Calculated properties

[HSE06 on r²SCAN geometries] low-density a-InGaZnO4 model with ρ = 5.53 g·cm⁻³, O atom (bonded to 3 In and 1 Zn at 2.03 to 2.21 Å), defect-free, melt-quenched sample 2 (remark: such values missed their lab check; a learned potential made the glass): ¹⁷O QCC (C_Q) = 2.75 MHz
[r²SCAN molecular dynamics] chlorinated monoclinic HfO2(-111), with 2.3 terminal Cl and 6.9 bridging Cl per nm², recoil ejection of Cl from the surface, momentum imparted along the outward normal to Cl lying 0.69 Å below the uppermost atom and held to the surface by 2 Cl-Hf bonds, 1.31 nm² surface cell at 0 K (remark: not checked against measurements): estimated kinetic energy remaining in the outward motion of Cl once free of the surface, given a recoil of 6.276 eV = 0.07 eV, estimated kinetic energy remaining in the outward motion of Cl once free of the surface, given a recoil of 6.621 eV = 0.45 eV, estimated kinetic energy remaining in the outward motion of Cl once free of the surface, given a recoil of 7.787 eV = 1.63 eV
[rev-vdW-DF2//r²SCAN+rVV10] bare Co(0001), reaction MoO2Cl2 → MoOCl2* + O* at a full inhibitor layer of acetylacetone (enol) (bound by Hacac → C5H7O2* + ½ H2; 2.7 per nm²), 1.47 nm² cell (remark: not checked against measurements; the inhibitors move aside, over an unknown barrier; the top may be a constrained point on the way into the layer): apparent barrier (transition state vs. separated reactants) = 0.46 eV, inhibitor-induced shift in transition-state energy (inhibited minus uninhibited surface, each at its best site) = 1.92 eV
[optB88-vdW//r²SCAN+rVV10] clean (110) surface of tungsten, reaction Hf(NMe2)4 → C8H23HfN4* + H* (by C-H scission; Hf(NMe2)4 = tetrakis(dimethylamido)hafnium) at a full inhibitor layer of 1,2-ethanedithiol (bound by ethanedithiol → C2H4* + 2 S* + H2; 2.0 per nm²), surface cell area 1.48 nm² (remark: not checked against measurements; the inhibitors move aside, over an unknown barrier): apparent barrier (transition state vs. separated reactants) = -0.74 eV, surface reaction barrier starting from the adsorbed state = 0.37 eV, inhibitor-induced shift in transition-state energy (inhibited minus uninhibited surface, each at its best site) = 2.18 eV, energy of the adsorbed products relative to the separated reactants = -1.23 eV
[rev-vdW-DF2] cluster of 3 Ni atoms on a MoSe2 monolayer, most stable structure located, not reacted with the substrate (remark: the same calculation in r2SCAN+rVV10 missed its lab check; rests on an intact structure that is metastable against reacting with the surface; the program warned about an electronic state): binding energy per atom relative to free atoms (positive = bound) = 3.05 eV
[rev-vdW-DF2] migration of atomic carbon into the Mo(321) stepped surface, 1.8 C/nm², most stable site at depth ≤ 2.15 Å → most stable site at 2.15–4.3 Å depth: overall energy barrier without zero-point correction = 1.99 eV, ZPE correction to Ea = -0.03 eV, frequency factor at 300 °C = 8.7e+12 s⁻¹
[B2GP-PLYP-D3(BJ)//ωB97X-D3(BJ)] gas-phase dissociative electron attachment e⁻ + Y(MeCp)3 → Y(MeCp)2 + MeCp⁻ (remark: not checked against measurements): 0 K thermochemical threshold energy = 2.54 eV
[r²SCAN+rVV10] H/Si(111) at a coverage of one H on every top-layer Si atom, etch step (*Si)3Si• + SF4(g) → (*Si)3SiF + SF3(g) (the dangling bond taking F from SF4), cell area 1.15 nm² (remark: this method missed its lab check on barriers; semilocal DFT tends to lower or remove radicals' barriers): E_act (adsorbed reactants → TS) = 0.47 eV, E(TS) − E(separated reactants) = -0.12 eV, reverse activation barrier with respect to the adsorbed final state = 1.85 eV, overall activation energy (maximum energy rise from any state to any later state, desorption included) = 0.47 eV